DFT results

A Si atom (in Cl4Si2; bonded to Cl and Si, and to 2 O of the surface) of the adsorbed product of the step O-H* + O-Si(SiCl3)Cl2* → (O)2Si(SiCl3)Cl* + HCl (earlier: Si2Cl6 binds at O-H and loses Cl as HCl; SiCl3 = trichlorosilyl) on am-SiO2 with a surface OH concentration of 4.1 per nm² (coverage = 0.69/nm2) was studied in HSE06 ΔSCF on r2SCAN+rVV10 geometries (remark: not checked against measurements; one small patch, and a learned potential made the glass; the surface is metastable, as it has a lower form; the product may have lower forms), where its Si 2p3/2 core-level shift (CLS) from the line of Si with bonds to 3 Cl and to Si in gas-phase Si2Cl6 equals -0.64 eV.
A Si atom (in SiH; bonded to H, and to O and 3 Ru of the surface; one of 2 alike) of reacted Si2H6 (split into 2 × SiH2 (on O and Ru) and 2 × H (on Ru)) on Ru(0001)-(2×2) with 0.25 ML of O in hcp sites (coverage = 0.99/nm2) was studied in RPBE ΔSCF on r2SCAN+rVV10 geometries (remark: not checked against measurements; other products may be lower), where its Si 2p3/2 binding energy shift with respect to Si bound to 3 H and another Si in gaseous Si2H6 (adsorbate-free surface's work function added) equals -0.86 eV.